C1 N2 Zr3 (No. 12), at the lattice parameters of Ti3CN2 by DFT-PBEsol -> electronic DOS in a window of about ±0.4 eV centered on the Fermi energy 0.226 states/eV per atom
sperrylite (platinum diarsenide) by DFT-HSE06 -> calculated minimum direct energy gap 1.336 eV